Simulation summary

amorphous In-Ga-Zn oxide (In:Ga:Zn = 1:3:6), O atom (bonded to 4 Zn; 2.87 Å from the defect) at an O vacancy (charge 0; the missing O was bonded to 4 Zn; nearest metals Zn at 1.6 Å, Zn at 1.7 Å, Zn at 1.8 Å, Zn at 1.9 Å and Zn at 2.7 Å)
functional: HSE06 on r²SCAN geometries
remark: such values missed their lab check; a learned potential made the glass
¹⁷O quadrupole coupling C_Q (eQV_zz/h): 3.06 MHz

am-Ga2O3, O atom (bonded to 3 Ga; 3.76 Å from the defect) at an O vacancy holding one H (charge +1; as H on metal; the missing O was bonded to 4 Ga; nearest metals Ga at 1.8 Å, Ga at 2.1 Å, Ga at 2.2 Å, Ga at 2.3 Å and Ga at 3.4 Å)
functional: HSE06 on r²SCAN geometries
remark: such values missed their lab check; a learned potential made the glass
¹⁷O quadrupole coupling C_Q (eQV_zz/h): 5.86 MHz

non-crystalline In–Ga–Zn oxide with [In]:[Ga]:[Zn] = 1:3:2, O atom (bonded to 2 Ga and 1 Zn; 2.67 Å from the defect) at an O vacancy holding one H (charge -1; as H on metal; the missing O was bonded to 2 In and 1 Ga; nearest metals In at 1.4 Å, In at 1.8 Å, Ga at 2.3 Å, Zn at 3.4 Å and Zn at 3.4 Å)
functional: HSE06 on r²SCAN geometries
remark: such values missed their lab check; a learned potential made the glass; metals trap two of the electrons, and in HSE06 such forms are almost never as stable as charge +1
¹⁷O quadrupole coupling C_Q (eQV_zz/h): 5.44 MHz

InGaZnO4 (amorphous, low density, 4.75 g/cm³), O atom (bonded to 2 Ga and 1 Zn at 1.81 to 1.96 Å) (the lower in coupling of 2 such), defect-free, quenched sample 5
functional: LAK on r²SCAN geometries
remark: such values missed their lab check; a learned potential made the glass; the sign means little, as η is near 1
¹⁷O quadrupole coupling C_Q (eQV_zz/h): 4.56 MHz

non-crystalline In–Ga–Zn oxide with [In]:[Ga]:[Zn] = 1:4:1, O atom (bonded to 3 Ga; 3.17 Å from the defect) at interstitial H (charge +1; as a hydroxyl; nearest metals In at 2.4 Å, Ga at 2.5 Å, Ga at 2.6 Å, Ga at 2.8 Å and Ga at 3.0 Å)
functional: HSE06 on r²SCAN geometries
remark: such values missed their lab check; a learned potential made the glass
¹⁷O quadrupole coupling C_Q (eQV_zz/h): 6.08 MHz

amorphous In-Ga-Zn oxide (In:Ga:Zn = 4:2:3), O atom (bonded to 4 In; 3.74 Å from the defect) at an O vacancy holding one H (charge -1; as H on metal; the missing O was bonded to 1 In, 1 Ga and 2 Zn; nearest metals In at 1.4 Å, In at 2.1 Å, In at 2.1 Å, Zn at 3.0 Å and Ga at 3.4 Å)
functional: LAK on r²SCAN geometries
remark: such values missed their lab check; a learned potential made the glass; metals trap two of the electrons, and in HSE06 such forms are almost never as stable as charge +1
¹⁷O quadrupole coupling C_Q (eQV_zz/h): 1.71 MHz

non-crystalline In–Ga–Zn oxide with [In]:[Ga]:[Zn] = 2:1:1, O atom (bonded to 1 In, 1 Ga and 1 Zn at 1.82 to 2.14 Å), defect-free, quenched sample 5
functional: LAK on r²SCAN geometries
remark: such values missed their lab check; a learned potential made the glass
¹⁷O quadrupole coupling C_Q (eQV_zz/h): 4.05 MHz

indium zinc oxide (amorphous, 1 In per 5 Zn), O atom (bonded to 4 Zn at 1.94 to 2.24 Å), defect-free, quenched sample 2
functional: LAK on r²SCAN geometries
remark: such values missed their lab check; a learned potential made the glass
¹⁷O quadrupole coupling C_Q (eQV_zz/h): 2.83 MHz

indium gallium oxide (amorphous, 1 In per 1 Ga), O atom (bonded to 2 In and 1 Ga at 1.85 to 2.15 Å) (the lower in coupling of 2 such), defect-free, quenched sample 4
functional: HSE06 on r²SCAN geometries
remark: such values missed their lab check; a learned potential made the glass
¹⁷O quadrupole coupling C_Q (eQV_zz/h): 4.02 MHz

indium zinc oxide (amorphous, 1 In per 3 Zn), O atom (bonded to 3 In and 2 Zn; 2.60 Å from the defect) at an O vacancy holding two H (charge 0; as two H on metals; the missing O was bonded to 1 In and 3 Zn; nearest metals Zn at 2.1 Å, Zn at 2.1 Å, Zn at 2.3 Å, In at 2.3 Å and Zn at 3.2 Å)
functional: HSE06 on r²SCAN geometries
remark: such values missed their lab check; a learned potential made the glass
¹⁷O quadrupole coupling C_Q (eQV_zz/h): -1.59 MHz

non-crystalline In–Ga–Zn oxide with [In]:[Ga]:[Zn] = 3:1:2, O atom (bonded to 3 In and 1 Zn at 2.02 to 2.28 Å), defect-free, quenched sample 6
functional: r2SCAN meta-GGA
remark: such values missed their lab check; a learned potential made the glass
¹⁷O quadrupole coupling C_Q (eQV_zz/h): -1.97 MHz
asymmetry parameter of the nuclear quadrupole interaction: 0.66

indium gallium oxide (amorphous, 3 In per 1 Ga), O atom (bonded to 2 In and 1 Ga; 3.31 Å from the defect) at an O vacancy (charge +2; the missing O was bonded to 1 In and 2 Ga; nearest metals Ga at 2.1 Å, In at 2.3 Å, Ga at 2.8 Å, In at 3.4 Å and Ga at 3.4 Å)
functional: LAK on r²SCAN geometries
remark: such values missed their lab check; a learned potential made the glass; includes a lasting rearrangement of the glass
¹⁷O quadrupole coupling C_Q (eQV_zz/h): 4.68 MHz

amorphous In-Ga-Zn oxide (In:Ga:Zn = 3:1:1), O atom (bonded to 2 In, 1 Ga and 1 Zn; 3.46 Å from the defect) at an O vacancy (charge 0; the missing O was bonded to 2 In and 2 Zn; nearest metals In at 1.7 Å, Zn at 2.1 Å, In at 2.2 Å, Zn at 2.6 Å and Ga at 3.2 Å)
functional: LAK on r²SCAN geometries
remark: such values missed their lab check; a learned potential made the glass
¹⁷O quadrupole coupling C_Q (eQV_zz/h): -2.31 MHz

amorphous In-Ga oxide (In:Ga = 1:2), O atom (bonded to 3 Ga; 3.81 Å from the defect) (the higher in coupling of 2 such) at an O vacancy holding two H (charge 0; as two H on metals; the missing O was bonded to 4 Ga; nearest metals Ga at 1.6 Å, Ga at 2.1 Å, Ga at 2.3 Å, Ga at 2.3 Å and Ga at 3.2 Å)
functional: HSE06 on r²SCAN geometries
remark: such values missed their lab check; a learned potential made the glass
¹⁷O quadrupole coupling C_Q (eQV_zz/h): 5.90 MHz

non-crystalline In–Ga–Zn oxide with [In]:[Ga]:[Zn] = 10:1:1, O atom (bonded to 4 In; 3.25 Å from the defect) at an O vacancy (charge 0; the missing O was bonded to 3 In; nearest metals In at 1.9 Å, In at 2.0 Å, In at 2.3 Å, In at 3.5 Å and In at 3.8 Å)
functional: HSE06 on r²SCAN geometries
remark: such values missed their lab check; a learned potential made the glass; it may ionize in a larger cell
¹⁷O quadrupole coupling C_Q (eQV_zz/h): 3.20 MHz

indium gallium oxide (amorphous, 1 In per 5 Ga), O atom (neighbours Ga at 1.80 Å (which has 4 O), Ga at 1.80 Å (4 O); 2.68 Å from the defect) at an O vacancy holding one H (charge -1; as H on metal; the missing O was bonded to 3 Ga; nearest metals Ga at 1.6 Å, In at 1.8 Å, Ga at 2.1 Å, Ga at 3.1 Å and Ga at 3.4 Å)
functional: r2SCAN meta-GGA
remark: such values missed their lab check; a learned potential made the glass; metals trap two of the electrons, and in HSE06 such forms are almost never as stable as charge +1
¹⁷O quadrupole coupling C_Q (eQV_zz/h): 5.31 MHz
asymmetry parameter of the nuclear quadrupole interaction: 0.86

gallium zinc oxide (amorphous, 2 Ga per 1 Zn), O atom (bonded to 2 Ga and 2 Zn at 1.86 to 2.06 Å), defect-free, quenched sample 2
functional: r2SCAN meta-GGA
remark: such values missed their lab check; a learned potential made the glass; the sign means little, as η is near 1
¹⁷O quadrupole coupling C_Q (eQV_zz/h): -2.50 MHz
asymmetry parameter of the nuclear quadrupole interaction: 0.98

indium zinc oxide (amorphous, 1 In per 1 Zn), O atom (bonded to 4 In; 3.91 Å from the defect) at an O vacancy holding one H (charge -1; as H on metal; the missing O was bonded to 3 In and 1 Zn; nearest metals In at 1.7 Å, In at 2.3 Å, In at 2.5 Å, In at 2.5 Å and Zn at 3.5 Å)
functional: r2SCAN meta-GGA
remark: such values missed their lab check; a learned potential made the glass; it may ionize in a larger cell; metals trap two of the electrons, and in HSE06 such forms are almost never as stable as charge +1
¹⁷O quadrupole coupling C_Q (eQV_zz/h): -2.31 MHz
asymmetry parameter of the nuclear quadrupole interaction: 0.55

amorphous In-Ga-Zn oxide (In:Ga:Zn = 1:2:1), O atom (bonded to 1 In and 2 Ga; 3.64 Å from the defect) (the higher in coupling of 2 such) at interstitial H (charge -1; as a hydroxyl; nearest metals Ga at 2.5 Å, Ga at 2.6 Å, Zn at 2.6 Å, In at 2.8 Å and Ga at 2.8 Å)
functional: LAK on r²SCAN geometries
remark: such values missed their lab check; a learned potential made the glass; it may ionize in a larger cell; metals trap two of the electrons, and in HSE06 such forms are almost never as stable as charge +1
¹⁷O quadrupole coupling C_Q (eQV_zz/h): 4.96 MHz

non-crystalline In–Ga–Zn oxide with [In]:[Ga]:[Zn] = 2:1:2, O atom (bonded to 3 In; 2.99 Å from the defect) at interstitial H (charge -1; as H on metal; nearest metals Zn at 1.7 Å, In at 1.8 Å, In at 2.4 Å, In at 3.1 Å and Zn at 3.6 Å)
functional: LAK on r²SCAN geometries
remark: such values missed their lab check; a learned potential made the glass; usually not the lowest form at this charge
¹⁷O quadrupole coupling C_Q (eQV_zz/h): 4.87 MHz

non-crystalline In–Ga–Zn oxide with [In]:[Ga]:[Zn] = 4:1:1, O atom (bonded to 2 In and 1 Ga at 1.79 to 2.10 Å), defect-free, quenched sample 2
functional: LAK on r²SCAN geometries
remark: such values missed their lab check; a learned potential made the glass
¹⁷O quadrupole coupling C_Q (eQV_zz/h): 4.99 MHz